Relaxed structures from a DFT study of interstitial H near the interface of orthorhombic HfO2(100) on amorphous SiO2

They can include metastable forms and reference structures, such as a clean host or a free molecule. Learned potentials proposed many of the starting structures, and made any amorphous part.

A periodic cell (HHf100O348Si74, net moment 1 μB), relaxed in HSE06:
523
Lattice="11.312 11.2991 0 -11.2096 11.2991 0 0 0 25.829" pbc="T T T"
O -1.618 7.975 0.011
O -0.09 10.224 0.028
O -1.564 19.274 0.012
O -0.042 21.518 0.045
O -4.492 12.378 0.141
O 2.867 6.016 0.154
O -6.318 7.646 0.218
O 4.925 7.653 0.222
O 6.766 12.379 0.153
O 2.926 17.318 0.155
O 0.337 6.766 0.325
O -4.022 8.849 0.263
O 7.234 8.85 0.274
O -1.93 13.21 0.29
O 9.324 13.211 0.304
O 0.394 18.068 0.32
O -8.814 10.924 0.396
O 2.449 10.928 0.39
O 4.919 15.449 0.429
O -6.336 15.455 0.406
Hf 2.453 13.137 0.945
Hf -2.131 15.416 0.944
Hf -2.185 4.118 0.957
Hf 1.088 4.962 0.964
Hf -8.815 13.134 0.95
Hf 1.143 16.262 0.955
Hf -7.711 9.302 1.096
Hf 3.542 9.304 1.103
Hf -0.008 8.576 1.183
Hf 0.043 19.87 1.196
Hf 4.614 5.877 1.282
Hf -4.453 10.689 1.256
Hf 6.807 10.69 1.266
Hf -5.332 14.096 1.339
Hf 4.669 17.179 1.287
Hf -3.068 7.382 1.402
Hf -0.781 11.907 1.425
Hf 10.473 11.907 1.438
Hf 5.929 14.094 1.359
Hf -3.015 18.68 1.401
O -2.501 10.709 1.744
O 8.757 10.708 1.756
O -6.988 12.909 1.783
O 4.274 12.902 1.789
O -0.34 15.003 1.84
O -0.397 3.702 1.851
O -4.709 6.189 1.882
O 1.849 8.43 1.903
O -4.659 17.494 1.869
O 1.906 19.731 1.898
O 2.009 3.389 2.433
O -5.944 10.055 2.398
O 5.317 10.053 2.406
O 0.997 12.39 2.443
O -3.543 14.623 2.4
O 7.721 14.622 2.424
O 2.066 14.691 2.431
O 0.941 1.09 2.451
O -1.372 7.904 2.55
O -2.408 5.592 2.575
O 3.2 5.564 2.643
O -7.109 7.877 2.642
O 4.149 7.878 2.646
O -2.357 16.891 2.569
O -1.324 19.202 2.556
O -0.265 10.191 2.664
O -4.747 12.315 2.707
O 6.514 12.314 2.726
O 3.261 16.865 2.654
O -0.217 21.488 2.677
O 0.717 6.116 2.942
O 0.772 17.423 2.94
O -3.781 8.639 2.984
O 7.482 8.638 2.988
O -8.241 10.682 3.021
O 3.021 10.677 3.014
O -5.923 15.307 3.012
O 5.345 15.295 3.036
O -1.493 1.622 3.114
O -1.438 12.924 3.097
Hf 0.257 2.835 3.611
Hf -4.23 5.094 3.643
Hf 2.413 7.293 3.608
Hf -6.612 11.813 3.595
Hf 4.647 11.808 3.602
Hf 0.314 14.135 3.601
Hf -4.181 16.395 3.629
Hf 2.467 18.594 3.609
Hf -2.02 9.656 3.701
Hf 9.239 9.656 3.712
Hf 3.416 4.055 4
Hf -0.997 6.276 4.012
Hf -5.627 8.554 3.958
Hf 5.636 8.554 3.96
Hf -9.998 10.831 3.978
Hf 1.263 10.831 3.97
Hf -3.286 13.104 3.996
Hf 7.972 13.106 4.02
Hf 3.473 15.355 4.009
Hf -0.944 17.575 4.01
O -0.96 4.221 4.521
O -5.457 6.498 4.481
O 5.805 6.5 4.471
O 1.253 8.749 4.502
O -3.192 11.055 4.515
O 8.073 11.056 4.531
O -7.722 13.264 4.456
O 3.542 13.263 4.459
O -0.905 15.522 4.504
O 1.303 20.047 4.506
O 0.51 1.28 5.018
O -1.729 8.072 5.041
O -6.215 10.314 5.009
O 5.049 10.314 5.015
O 0.567 12.579 5.008
O -3.935 14.849 5.02
O -1.677 19.371 5.049
O 2.737 5.799 5.101
O 7.325 14.853 5.054
O 2.792 17.1 5.108
O 1.67 3.533 5.207
O -2.825 5.802 5.198
O -7.334 8.048 5.239
O 3.928 8.048 5.24
O -0.584 10.333 5.235
O 1.724 14.832 5.205
O -2.774 17.101 5.196
O -5.058 12.589 5.281
O 6.211 12.59 5.309
O -0.534 21.632 5.253
O 0.174 6.509 5.718
O -4.338 8.79 5.672
O 6.927 8.792 5.676
O -8.804 11.043 5.714
O 2.463 11.043 5.706
O -2.077 13.316 5.73
O 4.705 15.545 5.719
O -6.553 15.551 5.695
O 0.225 17.808 5.718
O 9.18 13.317 5.756
Hf 0.073 8.593 6.249
Hf -2.193 4.066 6.281
Hf 4.549 6.317 6.255
Hf -4.439 10.849 6.254
Hf 6.828 10.847 6.269
Hf -8.919 13.088 6.261
Hf 2.349 13.088 6.258
Hf -2.142 15.361 6.263
Hf 4.603 17.617 6.265
Hf 0.122 19.892 6.258
Hf 1.354 5.107 6.645
Hf -3.18 7.393 6.578
Hf -7.628 9.635 6.601
Hf 3.637 9.636 6.6
Hf -0.887 11.922 6.584
Hf 10.37 11.92 6.606
Hf -5.384 14.162 6.622
Hf 1.406 16.408 6.643
Hf -3.126 18.694 6.581
Hf 5.884 14.163 6.652
O -4.866 6.201 7.105
O 1.912 8.521 7.126
O -2.622 10.783 7.148
O -0.312 15.252 7.142
O -4.819 17.514 7.093
O 1.959 19.817 7.133
O -0.366 3.954 7.164
O 8.639 10.783 7.173
O -7.102 13.029 7.17
O 4.164 13.029 7.181
O 0.828 1.129 7.583
O -1.401 7.923 7.62
O -5.87 10.197 7.627
O 5.392 10.199 7.634
O 0.884 12.423 7.57
O -3.612 14.715 7.644
O -1.348 19.221 7.634
O 3.138 5.642 7.669
O 7.658 14.719 7.704
O 3.19 16.937 7.678
O -2.518 5.659 7.811
O -7.003 7.938 7.837
O 4.265 7.937 7.838
O -0.265 10.168 7.787
O -2.476 16.959 7.819
O -0.214 21.466 7.807
O 1.983 3.374 7.906
O -4.717 12.444 7.912
O 6.549 12.447 7.949
O 2.035 14.672 7.901
O 0.764 6.236 8.333
O -3.763 8.521 8.317
O 7.5 8.526 8.32
O 0.811 17.531 8.336
O -1.52 1.732 8.418
O -8.195 10.768 8.363
O 3.071 10.77 8.361
O -1.464 13.029 8.383
O -5.982 15.248 8.375
O 5.289 15.235 8.413
Hf -2.071 9.689 8.844
Hf 0.187 2.86 8.925
Hf -4.341 5.189 8.887
Hf 2.496 7.396 8.854
Hf 9.193 9.683 8.866
Hf -6.487 11.933 8.924
Hf 4.775 11.927 8.933
Hf 0.234 14.162 8.907
Hf -4.299 16.485 8.864
Hf 2.543 18.695 8.859
Hf -10.041 10.771 9.144
Hf 1.218 10.775 9.124
Hf -1.093 6.386 9.159
Hf -1.046 17.672 9.169
Hf 3.422 4.014 9.327
Hf -5.583 8.665 9.269
Hf 5.682 8.661 9.27
Hf -3.309 13.194 9.277
Hf 7.953 13.203 9.332
Hf 3.464 15.315 9.326
O 1.207 8.725 9.639
O -5.586 6.57 9.671
O 5.706 6.58 9.697
O 1.252 20.017 9.656
O -0.984 4.322 9.809
O -0.946 15.608 9.767
O -3.029 11.196 9.918
O 8.248 11.204 9.956
O -7.694 13.246 9.957
O 3.57 13.245 9.967
O 0.633 1.211 10.095
O 0.672 12.51 10.081
O 2.721 5.806 10.23
O -1.702 8.127 10.206
O -6.114 10.429 10.214
O 5.159 10.421 10.225
O 2.771 17.107 10.236
O -1.668 19.412 10.231
O -0.596 10.329 10.321
O -3.925 14.967 10.255
O -0.542 21.621 10.343
O -2.884 5.941 10.368
O 7.326 14.99 10.385
O -2.84 17.222 10.409
O -7.393 8.164 10.509
O 3.865 8.163 10.5
O 1.605 3.523 10.598
O -5.043 12.746 10.559
O 6.212 12.739 10.596
O 1.648 14.821 10.588
O -4.293 8.913 10.939
O 6.986 8.895 10.946
O -0.001 6.534 10.993
O -6.54 15.609 11
O 4.683 15.587 11.03
O 0.047 17.814 10.995
O -2.15 2.189 11.133
O -8.992 10.815 11.1
O 2.254 10.814 11.088
O -2.098 13.471 11.099
Hf 4.436 6.382 11.414
Hf 0.117 8.626 11.407
Hf -2.221 15.506 11.446
Hf 4.495 17.68 11.412
Hf 0.154 19.9 11.421
Hf -2.252 4.251 11.466
Hf -9.03 12.847 11.488
Hf 2.212 12.843 11.477
Hf -4.546 10.932 11.615
Hf 6.706 10.916 11.649
Hf -1.252 11.698 11.639
Hf 9.988 11.691 11.66
Hf 1.228 5.247 11.822
Hf -3.062 7.529 11.81
Hf 1.29 16.54 11.825
Hf -3.048 18.785 11.829
Hf -5.238 14.373 12.028
O -4.902 6.333 12.135
Hf 5.943 14.338 12.075
O 6.31 6.318 12.227
O 1.804 8.21 12.277
Hf -7.925 9.468 12.293
Hf 3.323 9.47 12.295
O 1.857 19.508 12.274
O -0.44 3.962 12.473
O -2.817 11.038 12.542
O -0.402 15.276 12.472
O 0.281 1.447 12.605
O 8.421 11.066 12.581
O 0.332 12.778 12.588
O 3.002 5.799 12.8
O 3.061 17.091 12.805
O -2.499 5.78 12.949
O -1.4 8.158 12.854
O -0.296 10.281 12.896
O -7.752 12.296 12.947
O 3.504 12.301 12.93
O -1.361 19.33 12.896
O -0.316 21.502 12.902
O -6.086 10.378 13.033
O 5.155 10.363 13.049
O -2.671 16.83 13.048
O -6.654 7.721 13.136
O 4.57 7.771 13.129
O -5.099 12.585 13.059
O 6.123 12.562 13.095
O 1.893 3.257 13.233
O 1.946 14.576 13.222
O 7.506 15.085 13.194
Si 0.282 2.853 13.381
Si 0.333 14.173 13.377
Si -5.176 7.2 13.545
O -3.984 8.234 13.521
O 7.258 8.284 13.488
O -6.674 14.716 13.533
Si 6.042 7.277 13.582
O 4.585 14.706 13.552
O 0.796 5.826 13.742
Si -6.401 11.844 13.719
Si 4.823 11.817 13.746
O 0.855 17.123 13.747
Si -0.957 9.259 13.983
Si -0.925 20.464 14.006
Si -3.46 5.136 14.109
O -4.132 15.018 14.112
O -8.553 9.832 14.157
O 2.701 9.848 14.164
Si 3.174 3.508 14.332
Si 2.269 6.111 14.288
Si 3.211 14.796 14.347
Si 2.33 17.403 14.292
Si -3.513 16.529 14.409
O -4.797 5.98 14.587
O -0.268 2.708 14.841
O 0.303 8.707 14.812
O -0.2 14.001 14.842
H -4.745 14.686 14.787
O -4.801 17.498 14.759
O 0.366 19.969 14.82
O 2.89 4.878 15.134
O 9.17 9.511 15.125
O -2.088 9.609 15.087
O 2.94 16.167 15.145
O 2.529 7.423 15.167
Si 1.874 8.909 15.162
O 2.598 18.711 15.173
Si 1.936 20.194 15.159
O -2.573 4.987 15.447
O -6.389 12.019 15.35
O 4.801 11.976 15.374
O 2.893 13.636 15.434
O -8.306 13.675 15.464
O -2.532 16.525 15.668
O 0.448 11.604 15.944
O -10.755 11.658 15.954
Si -0.216 1.8 16.171
Si -0.146 13.079 16.165
Si 4.133 13.126 16.333
Si -7.051 13.157 16.325
O -1.795 7.367 16.41
O -6.058 14.467 16.496
O 5.072 14.456 16.497
Si -2.088 8.955 16.584
O -1.695 12.885 16.577
O 9.55 12.866 16.577
Si -1.884 5.783 16.687
O -9.449 9.523 16.671
O 1.793 9.514 16.685
O -1.571 18.741 16.692
Si -1.981 20.305 16.675
Si -1.725 17.163 16.907
O -0.482 5.05 17.035
Si 0.563 10.469 17.12
O -0.357 16.333 17.121
Si 0.684 21.825 17.125
O 7.515 14.38 17.245
O 0.557 2.673 17.285
O 0.653 13.938 17.274
O -3.665 14.409 17.322
O -3.509 9.164 17.389
O 7.789 9.203 17.444
O -0.852 9.682 17.358
O -0.77 21.126 17.375
Si 6.061 14.886 17.699
O -7.469 12.728 17.835
O 3.71 12.7 17.844
Si -2.486 13.467 17.849
Si 8.711 13.482 17.808
Si -5.124 14.912 17.754
Si -0.223 3.838 18.091
O -2.669 5.577 18.066
Si -0.093 15.086 18.133
O 6.115 16.456 18.115
O -5.037 16.484 18.15
O -2.472 16.888 18.297
O -10.268 11.322 18.491
O 0.86 11.316 18.473
O -1.577 3.119 18.651
O -3.136 12.242 18.654
O 8.068 12.279 18.656
O -1.438 14.358 18.706
Si -4.216 8.916 18.855
Si 7.073 8.944 18.902
Si -3.958 5.812 18.967
O -5.635 14.091 19.037
O 5.598 14.053 19
O -5.828 9.061 19.147
Si -3.841 17.137 19.073
O -3.987 7.382 19.249
O 5.458 9.069 19.176
O 0.651 4.324 19.329
O 7.317 7.415 19.303
Si -6.937 13.178 19.316
Si 4.29 13.162 19.306
O 0.795 15.556 19.368
O 1.271 6.886 19.667
O 1.31 18.162 19.661
O -3.496 9.937 19.882
O 7.779 9.978 19.925
Si 8.495 11.42 19.948
Si 0.407 22.231 19.925
O 0.572 9.354 20.025
Si 0.335 10.929 19.951
O 10.071 11.273 19.969
Si -2.785 11.377 19.966
O 0.59 20.645 20.008
O -1.216 11.219 20.108
O -6.477 11.875 20.122
O 4.747 11.852 20.106
O -7.914 13.981 20.344
O -3.806 5.079 20.391
Si 1.148 5.429 20.358
O -8.201 8.694 20.372
O 3.086 8.694 20.405
O 3.345 13.983 20.353
Si 1.241 16.709 20.372
Si 1.547 8.216 20.549
O -3.764 16.406 20.496
Si 1.574 19.507 20.526
Si -6.598 8.778 20.568
Si 4.688 8.785 20.596
O 2.615 5.097 20.907
O 2.718 16.424 20.923
O -10.227 11.726 21.135
O 1.076 11.746 21.11
O -3.261 12.218 21.233
O 5.15 15.635 21.203
O -6.147 15.665 21.215
O -6.078 7.439 21.319
O 5.211 7.442 21.34
O 8.102 12.246 21.252
Si 3.551 3.907 21.41
Si 3.633 15.207 21.411
O 0.17 5.518 21.648
O -6.235 9.915 21.665
O 5.052 9.928 21.687
Si -6.53 11.487 21.697
Si 4.747 11.5 21.688
Si -4.661 15.926 21.742
Si 6.646 15.934 21.679
O 0.255 16.793 21.657
O 1.082 19.235 22.049
O 1.041 7.939 22.066
O -7.954 11.765 22.339
O -4.021 14.562 22.292
O 7.309 14.593 22.262
O 3.335 11.779 22.359
Si -3.985 12.966 22.425
Si 7.32 12.997 22.407
Si 1.759 11.973 22.54
O 5.831 12.386 22.49
Si -9.525 11.96 22.55
O -5.467 12.346 22.554
O -4.761 5.793 22.808
Si 0.434 6.622 22.809
Si 0.498 17.916 22.806
Si -5.801 7.036 22.865
Si 5.445 7.04 22.892
O -4.761 17.066 22.886
O 3.342 3.663 23.002
O 3.421 14.967 23.004
O 1.369 2.131 23.146
O 1.44 13.442 23.137
O 4.052 6.736 23.627
O 1.259 10.888 23.645
O 4.138 18.001 23.631
O -0.923 6.757 23.665
O -5.098 8.238 23.719
O 6.162 8.238 23.736
O -10.011 10.875 23.66
O -0.86 18.054 23.66
O 1.596 6.231 23.841
O -3.112 12.692 23.763
O 8.143 12.713 23.774
O 1.668 17.542 23.834
Si 2.492 2.845 24.117
Si 2.562 14.151 24.113
Si 2.878 18.266 24.645
Si 2.798 6.973 24.652
O -7.91 13.037 24.945
O 3.364 13.043 24.947
O 2.625 8.492 25.167
Si -5.395 8.684 25.225
Si 5.86 8.688 25.238
Si -10.112 11.062 25.243
Si 1.155 11.067 25.23
O 2.712 19.788 25.154
Si -1.12 6.429 25.255
Si -3.296 13.219 25.253
Si 7.958 13.224 25.265
Si -1.062 17.731 25.251
O 1.865 3.572 25.482
O -0.628 4.786 25.513
O 1.926 14.877 25.475
O -0.569 16.088 25.505
O -6.063 10.104 25.621
O 5.193 10.11 25.631
O -3.788 14.717 25.601
O 7.464 14.72 25.623
O 0.641 12.531 25.75
O 0.582 1.227 25.759
O -2.663 5.887 25.807
O -2.606 17.187 25.801
